S occupying an interstitial site under the Ni-terminated (100) surface of delta-Ni₂Si, in the b < a < c setting, S surface density 1.9 atoms/nm², most stable site in the first 2.15 Å below the surface by BEEF-vdW on rescaled rev-vdW-DF2 geometries (remark: the same calculation in rev-vdW-DF2 missed its lab check on pure metals; a host atom moved far off its site) → energy relative to S on the surface 2.60 eV